Simulation summary

We ran r2SCAN+rVV10 on strontium incorporated on the niobium sublattice (Sr_Nb) in M-NbO₄Y (1 in every 4 substituted) and found that its substitution energy E_sub is 8.2 eV.

When a tetragonal N₂YZr(110) slab (P4/mmm) (9.4 Å thick) is calculated with PBEsol, the computed bandgap is 0.0 eV.